r²SCAN run on ThCr2Si2-type BaRu₂As₂(101) surface (space group I4/mmm, tetragonal), 7.8 Å slab finished: N(E) within ~0.2 eV of EF = 0.808 states/eV per atom
r²SCAN run on orthorhombic B1 Co2 Fe1(010) surface (space group Pnma, orthorhombic), 13.0 Å slab finished: net spin moment = 1.4 μB/atom
LDA run on tetragonal Bi1 Zr1(100) surface (space group P4/nmm, tetragonal), 11.9 Å slab finished: electron work function = 4.2 eV
HSE06 run on ilmenite-type ZnSiO3 (space group R-3) finished: computed widest DOS gap near the Fermi level EF = 5.959 eV, computed gap between the highest occupied and lowest unoccupied levels = 5.959 eV
r2SCAN+SOC run on tetragonal dizirconium silicide (space group I4/mcm, tetragonal), In-on-Zr substitution, 1 of 16 replaced finished: N(E) within ~0.4 eV of EF = 0.566 states/eV per atom
v2-sregTM run on trigonal As3 Ge3 La10 (space group P31m, trigonal), neutral La vacancy (next to 3 As, 3 Ge and 8 La), 48-atom simulation cell finished: N(E) within ~0.4 eV of EF = 0.959 states/eV per atom
PBEsol run on monoclinic Mg2 N4 Si1 Sn1 (space group P2₁, monoclinic), neutral Mg vacancy (site 2 of 2), 32-atom supercell, referenced to the pure elements finished: defect formation energy = 6.6 eV
HISS run on rhombohedral C1 Ga1 Ti6(11-20) surface (space group R-3, rhombohedral), 7.7 Å slab finished: N(E) within ~0.2 eV of EF = 0.665 states/eV per atom
PBEsol run on trigonal Br6 Na1 Rb2 Rh1(10-10) surface (space group P-3m1, trigonal), 12.7 Å slab finished: γ_surf = 0.1 J/m2
optB86b-vdW run on monoclinic titanium trisulfide (space group P2₁/m, monoclinic), Pt-on-S substitution (site 1 of 3), 1 of 24 replaced (remark: doubtful: it includes the strain energy of another functional's geometry) finished: substitutional energy = 1.3 eV
r²SCAN run on tetragonal silver indium telluride (space group I-42d, tetragonal), Ti-on-Ag substitution, 1 of 8 replaced (remark: doubtful: the moment doesn't fit the electron count, so bands are partly filled on this k-mesh) finished: computed gap between the highest occupied and lowest unoccupied levels = 0.000 eV
PET-OMat-S (machine-learned potential) run on orthorhombic Cd1 Cs1 K1 Sn1 (space group Amm2, orthorhombic), neutral K self-interstitial, 32-atom supercell, referenced to the pure elements finished: defect formation energy = 0.7 eV